With DFT-r2SCAN, we obtain for a free-standing 1.75 nm thick (100) film of CoSi (space group P213) (32 atomic layers, both faces Co/Si-terminated and cut 0.87 Å above the next Co/Si layer, with 5.2 F atoms/nm² adsorbed in an ordered layer on the top face, 300 K, current along the less conductive in-plane <100> axis) (remark: not checked against measurements; magnetic here, unlike the bulk, perhaps spuriously; functionals differ widely on its moments) a ballistic conductance per unit width G/W of 3.51 G₀/nm, a specific ballistic conductance G_b/A of 0.155 ×10¹⁵ S/m², an area-normalized ballistic conductance relative to bulk of 2.36, a bulk-normalized conductivity (CRTA, same τ as bulk) of 2.28, a relative contribution of the majority spin channel to the total ballistic conductance of 44 % and a ballistic conductance normalised by that of the bare film for the same transport direction of 1.08.
With r²SCAN+rVV10, we obtain for one NH3 molecule in a-SiO2 with OH:Si = 1:6 (Si36O75H6 cell) (at one cell's bottleneck, in a ring of 11 Si and 11 O atoms, centred 2.21 Å from the nearest atom of the undisturbed glass, closest contact H to O 2.02 Å, at the transition state) (remark: the glass is a bond-switching model; a lower path may be missing) a harmonic wavenumber ν̃ of the highest-frequency guest mode in a rigid glass matrix of 3600 1/cm, a 2nd highest guest harmonic frequency in the frozen-host approximation of 3570 1/cm, an ω_harm of the guest (3rd highest mode, fixed host) of 3480 1/cm, a harmonic vibrational frequency of the guest's 4th highest mode with the glass atoms frozen of 1690 1/cm, a harmonic vibrational frequency of the guest's 5th highest mode with the glass atoms frozen of 1650 1/cm and a harmonic vibrational frequency of the guest's 6th highest mode with the glass atoms frozen of 1170 1/cm.
With r²SCAN+rVV10, we obtain for a gain peak (mostly the O-H stretch of OH bonded to Si) in the infrared difference spectrum (after less before, reacting groups only, field normal to the surface, 20 cm-1 line width) of the step O-Ru(C5H5)* + H2O → O-Ru(OH)* + CpH (earlier: RuCp2 binds at O-H and loses Cp as CpH) on alpha-cristobalite SiO2 (101) surface carrying 4.9 × 10¹⁴ single silanols/cm² (cell covering 1.6 square nanometres) (remark: such values missed their lab check in r2SCAN+rVV10; the product may have lower forms) a harmonic normal-mode frequency of 3804 1/cm.
Calculations on a surface Si atom (bonded to 2 Si and Ge, and to C of the adsorbate; 0.7 Å below the adsorbate-free surface's top heavy atom) beside reacted Mo(CO)6 (split into C5MoO5 (on Ge and Si) and CO (on Si)) on clean Si0.5Ge0.5(100)-p(2×2) with buckled dimers (θ = 0.82 nm⁻²) with HSE06 ΔSCF on r²SCAN+rVV10 geometries (remark: its lab check passed, but had no case like this; one random arrangement of the alloy; other products may be lower) yield a Si 2p3/2 core ionization energy (relative to the vacuum level of the surface with no adsorbate, calibrated using one experimental peak) of 104.92 eV and a XPS chemical shift of Si 2p3/2 from the substrate component of 0.70 eV.